Computed values

1. Al4InAg3La2 (P-4m2, No. 115): DFT (r2SCAN) unscreened plasma energy of free electrons 4.50 eV, least unscreened plasma energy over polarisations 3.40 eV, lowest plasmon 12.25 eV, plasmonic quality −ε1/ε2 at 633 nm 0.00, sunlight absorbed by an opaque piece 42 %, daylight through a 10 nm film 25 %
2. C17H20O2 (P-1, No. 2): r²SCAN+rVV10 energy above hull 130 meV/atom, cohesive energy 4.87 eV/atom, density 1.35 g/cm³
3. Al2SnO7B2 (R32, No. 155): DFT (r2SCAN) hole mass (in the ab plane) 8.4 m_e, hole mass (along c) 5.0 m_e
4. Ba5AuZn4 (P4/mmm): DFT (r2SCAN) mean Bader charge (Ba) 1.08 e, mean Bader charge (Au) -1.29 e, mean Bader charge (Zn) -1.03 e
5. AuNi2La6 (Immm, No. 71): DFT (r2SCAN) electrons per atom (filled shells, Au 5d) 9.5, band centre from the Fermi level (filled shells, Au 5d) -4.79 eV
6. Na2FeReO6 (R-3): r²SCAN+U field gradient Vzz (Re) 1.59 ×10²¹ V/m², field gradient's asymmetry (Re) 0.29, quadrupole coupling size (Re) 74.8 MHz, highest NQR line (Re) 22.1 MHz, field gradient Vzz (O) 4.23 ×10²¹ V/m², field gradient's asymmetry (O) 0.15
7. MnTa2S6 (C2/m): r²SCAN+rVV10 hole mass (along b) 2.0 m_e, hole mass (at 17° from the normal to the ab plane) 3.2 m_e, hole mass (at 17° from a) 17 m_e
8. PbN2H6Cl2 (C2/m, No. 12): r²SCAN+rVV10 distance to the next valence band 1.43 eV
9. C4H6ClN3Zn (P21/c): hybrid DFT (HSE06) calculated least direct gap 6.15 eV, calculated band gap with spin-orbit coupling 6.14 eV
10. Hg3FrCl7 (C2/m, No. 12): r²SCAN+rVV10 hole mass (at 9° from c) 2.0 m_e, hole mass (along b) 2.5 m_e, hole mass (at 9° from the normal to the bc plane) 6.1 m_e
11. SrPtGa4 (Cmcm): DFT (r2SCAN) reflectance (450 nm) 63 %, reflectance (550 nm) 68 %, reflectance (633 nm) 68 %, reflectance (650 nm) 69 %
12. Zn3MgSr (P4_2/mmc, No. 131): DFT (r2SCAN) mean Bader charge (Sr) 1.34 e, mean Bader charge (Mg) 1.33 e, mean Bader charge (Zn) -0.89 e
13. Sc3NaBr8 (Cmc2_1, No. 36): r²SCAN+rVV10 energy of formation -1.84 eV/atom
14. Co4InO8 (C2/m): r²SCAN+U bulk over shear modulus 1.80, longitudinal sound speed 6.51 km/s, transverse sound speed 3.68 km/s, mean sound speed 4.09 km/s, Debye temperature 553 K, minimum lattice thermal conductivity 1.6 W/(m K)
15. Zr5C3N2 (R-3m, No. 166): DFT (r2SCAN) field gradient Vzz (N) -0.56 ×10²¹ V/m², field gradient's asymmetry (N) 0.00, quadrupole coupling size (N) 0.275 MHz, highest NQR line (N) 0.206 MHz
16. MnGeOS (P4/nmm, No. 129): DFT (r2SCAN) quadrupole coupling size (Ge) 46.1 MHz, highest NQR line (Ge) 7.69 MHz, field gradient Vzz (O) -3.57 ×10²¹ V/m², field gradient's asymmetry (O) 0.00, quadrupole coupling size (O) 2.21 MHz, highest NQR line (O) 0.663 MHz